Calculated properties

## Na3VO4 (trisodium orthovanadate) (space group Pmn21, orthorhombic), (010) surface plane
r²SCAN results
surface formation energy: 0.42 J m⁻²

## Li2SnN2 (space group I-42d, tetragonal), (101) surface plane
r²SCAN results
surface formation energy: 1.23 J m⁻²

## Cd2SnO4 (dicadmium stannate) (space group R-3, rhombohedral), (0001) surface plane
r²SCAN results
surface formation energy: 0.77 J m⁻²

## Fe2Co3Ga (space group P-3m1, trigonal), (10-13) surface plane
r²SCAN results
surface formation energy: 2.50 J m⁻²

## Cd2GaBi5 (space group Cm), (20-1) surface
r²SCAN+rVV10 results
remark: perhaps lowered by a distortion
surface formation energy: 0.43 J m⁻²

## In2Zr3Te6 (space group C2/m, monoclinic), (131) surface plane
r²SCAN+rVV10 results
surface formation energy: 0.37 J m⁻²

## BaPd3Cu2 (space group P6/mmm), (10-10) surface
r²SCAN+rVV10 results
surface formation energy: 1.46 J m⁻²

## La4N3F (space group Cmmm, orthorhombic), (130) surface plane
r²SCAN results
surface formation energy: 0.91 J m⁻²

## ZnIn2PbP4 (space group I-42m, tetragonal), (001) surface plane
r²SCAN results
remark: may be polar
surface formation energy: 0.82 J m⁻²

## Rb3Hg2Cl2F5 (space group I4/mmm, tetragonal), (001) surface plane
r²SCAN results
surface formation energy: 0.08 J m⁻²

## ThFe2Co3 (space group Cmmm, orthorhombic), (010) surface plane
r²SCAN results
surface formation energy: 1.79 J m⁻²

## In2V2O7 (space group C2/m, monoclinic), (20-1) surface plane
r²SCAN results
surface formation energy: 0.90 J m⁻²

## B2 TaRu (space group Pm-3m, cubic), (110) surface plane
r²SCAN results
surface formation energy: 2.08 J m⁻²

## LiMgPtAl (space group F-43m, cubic), (111) surface plane
r²SCAN results
surface formation energy: 1.01 J m⁻²

## K2WSe4 (potassium tetraselenotungstate) (space group Pnma, orthorhombic), (102) surface plane
r²SCAN+rVV10 results
surface formation energy: 0.25 J m⁻²

## Sc2Te3 (space group Fddd), (001) surface
r²SCAN+rVV10 results
surface formation energy: 0.50 J m⁻²